{"compound": "Mg2Au4CuSn", "space_group": "R-3m", "method": "PET-OMat-S (machine-learned potential)", "elastic stiffness coefficient c11 [GPa]": 137.7, "elastic stiffness coefficient c12 [GPa]": 76.37, "elastic stiffness coefficient c13 [GPa]": 64.11, "elastic stiffness coefficient c33 [GPa]": 103.4, "elastic stiffness coefficient c44 [GPa]": 12.44}
{"compound": "Hf2TiSnS8", "space_group": "C2/m", "system": "sheet, 2 layers", "method": "r2SCAN+D3(BJ)", "me* [m₀]": 0.43}
{"compound": "Zr4MoIr3", "space_group": "I4/mmm", "system": "neutral Zr vacancy, 32-atom cell, from the pure elements", "method": "HSE06", "remark": "doubtful: it includes the strain energy of another functional's geometry", "defect formation enthalpy ΔHf [eV]": 4.17}
{"compound": "hexagonal Ag₅Se(101̄0) surface", "space_group": "P6̄2m", "system": "film thickness 13.1 Å", "method": "LDA", "remark": "doubtful", "electronic DOS in a window of about ±0.2 eV centered on the Fermi energy [states/eV per atom]": 0.316}
{"compound": "cubic RhSbS(001) surface", "space_group": "P2₁3", "system": "film thickness 12.0 Å", "method": "r²SCAN", "E_surf [J/m^2]": 1.06}
{"compound": "BaSr", "space_group": "Fd-3m", "method": "r²SCAN", "unit-cell parameter a [Å]": 9.871, "calculated density [g/cm^3]": 3.107, "avg. NN distance rNN [Å]": 4.274, "closest atom–atom distance [Å]": 4.274}
{"compound": "monoclinic Ba₄Sn₃TeS₁₂", "space_group": "Pm", "method": "PBEsol", "reflectivity at 589 nm [%]": 29.75, "n at 589 nm": 3.332, "imaginary refractive index (589 nm)": 0.456, "n at 193 nm": 1.696, "imaginary refractive index (193 nm)": 2.253}
{"compound": "HfSnPtS6", "space_group": "P312", "system": "sheet, 2 layers", "method": "HSE06", "E_vac − E_CBM [eV]": 4.76}
{"compound": "rhombohedral FeNi₆(101̄1) surface", "space_group": "R3̄", "system": "film thickness 8.2 Å", "method": "HSE06", "remark": "doubtful", "work function φ [eV]": 3.95}
{"compound": "tetragonal VNi", "space_group": "P4/nmm", "method": "r²SCAN", "electronic DOS in a window of about ±0.4 eV centered on the Fermi energy [states/eV per atom]": 0.864}
{"compound": "trigonal ordered LiBa₀.₅Ca₀.₅P", "space_group": "P3̄m1", "system": "neutral phosphorus vacancy defect, 54-atom cell, μi = μi(pure element)", "method": "MACE-MPA-0 (machine-learned potential)", "defect formation enthalpy ΔHf [eV]": 3.47}
{"compound": "orthorhombic Ca₂AlSi", "space_group": "Amm2", "method": "r2SCAN+D3(BJ)-ATM", "computed bandgap energy [eV]": 0.00}
{"compound": "monoclinic Sc₄Ni₄GaSi₃", "space_group": "P2/m", "method": "r²SCAN", "average bond length from Ga to its 6 closest atoms [Å]": 2.511, "average bond length from Si to its 6 closest atoms [Å]": 2.462}
{"compound": "wurtzite-derived Zn₃MoN₄", "system": "sulfur substituting for nitrogen (site 2 of 3), 1 of 16 replaced", "method": "r2SCAN+rVV10", "total spin magnetic moment of the cell [Bohr magnetons]": 1, "largest local magnetic moment (spin contribution) [Bohr magnetons]": 0.357}
{"compound": "L12 Fe₃Pt", "system": "niobium substituting for platinum, 1 of 8 replaced", "method": "HSE06", "electronic DOS in a window of about ±0.4 eV centered on the Fermi energy [states/eV per atom]": 0.394, "electron spin polarization in an energy window around EF [%]": -53.07, "total spin magnetic moment of the cell [Bohr magnetons]": 74.11, "largest local magnetic moment (spin contribution) [Bohr magnetons]": 3.207}
{"compound": "orthorhombic Ca₂CdSb₂(100) surface", "space_group": "Pnma", "system": "film thickness 10.7 Å", "method": "AM05", "remark": "doubtful: it includes the strain energy of another functional's geometry", "E_surf [J/m^2]": 0.46}
{"compound": "BaSrAu4Al2Sn2", "space_group": "Imma", "method": "r²SCAN", "calculated density [g/cm^3]": 9.116, "avg. NN distance rNN [Å]": 2.811, "average bond length from Ba to its 17 closest atoms [Å]": 3.588, "average bond length from Sr to its 17 closest atoms [Å]": 3.572}
{"compound": "monoclinic La₂AgP₂O(110) surface", "space_group": "C2/m", "system": "film thickness 4.0 Å", "method": "r²SCAN", "E_surf [J/m^2]": 0.83}
{"compound": "cubic NbWCo₄", "space_group": "F4̄3m", "method": "r²SCAN", "volume per atom [Å^3/atom]": 12.7}
{"compound": "trigonal PdNi", "space_group": "P3m1", "method": "PBEsol", "electronic DOS in a window of about ±0.2 eV centered on the Fermi energy [states/eV per atom]": 1.653, "avg. Fermi velocity vF [10⁵ m/s]": 2.250, "electron spin polarization in an energy window around EF [%]": -68.97, "Voigt–Reuss–Hill shear modulus [GPa]": 75.40, "isotropic Young's modulus in the Voigt–Reuss–Hill (VRH) scheme [GPa]": 201.9, "elastic stiffness coefficient c11 [GPa]": 325.3}
{"compound": "cubic Mn₂FeSn", "space_group": "F4̄3m", "system": "neutral iron antisite on the manganese site (next to 4 Fe and 4 Mn), 32 atoms/cell", "method": "r²SCAN", "electronic DOS in a window of about ±0.4 eV centered on the Fermi energy [states/eV per atom]": 0.831, "electron spin polarization in an energy window around EF [%]": -53.13, "total spin magnetic moment of the cell [Bohr magnetons]": 74.35, "largest local magnetic moment (spin contribution) [Bohr magnetons]": 3.676}
{"compound": "Cu2Al5", "space_group": "I4/mmm", "system": "(101) surface, 8.3 Å film", "method": "PBEsol", "work function φ [eV]": 4.13}
{"compound": "rhombohedral Mg₄ZrNb₃N₈", "space_group": "R3̄m", "method": "optPBE-vdW", "electronic DOS in a window of about ±0.4 eV centered on the Fermi energy [states/eV per atom]": 0.289}
{"compound": "Si3GeO8", "space_group": "P21212", "method": "LAK", "remark": "doubtful: it includes the strain energy of another functional's geometry", "SiO₂–GeO₂ mixing energy (P212121 endmembers as reference) [meV per atom]": 12.16}